Computed values

La-doped wurtzite Al0.75Sc0.25N with La on 16.7% of cation sites ((0001) film at +3% biaxial strain, one quasi-random Al28Sc12La8N48 cell) was studied in r²SCAN (remark: the same calculation in r2SCAN+rVV10 missed its lab check), where its high-frequency dielectric constant perpendicular to the c axis equals 5.67 and its electronic contribution-only relative permittivity ε_∞,33, 3 ∥ c equals 5.82.
La-doped wurtzite GaN with La on 4.17% of cation sites (stress-free, one quasi-random Ga46La2N48 cell) was studied in PBEsol (remark: the same calculation in r2SCAN+rVV10 missed its lab check), where its high-frequency dielectric constant perpendicular to the c axis equals 6.11 and its electronic contribution-only relative permittivity ε_∞,33, 3 ∥ c equals 6.28.
Within r²SCAN, wurtzite AlN with Lu on 33.3% of the cation sites ((0001) film at -1% biaxial strain, one quasi-random Al32Lu16N48 cell) (remark: the same calculation in r2SCAN+rVV10 missed its lab check) is found to have a high-frequency dielectric constant perpendicular to the c axis of 4.99 and an electronic contribution-only relative permittivity ε_∞,33, 3 ∥ c of 5.15.
Within r²SCAN, AlN (wurtzite), Zn content 8.33% and Zr content 8.33% of cation sites ((0001) film at 0% biaxial strain, one quasi-random Al40Zn4Zr4N48 cell) (remark: the same calculation in r2SCAN+rVV10 missed its lab check) is found to have a high-frequency dielectric constant perpendicular to the c axis of 4.68 and an electronic contribution-only relative permittivity ε_∞,33, 3 ∥ c of 4.95.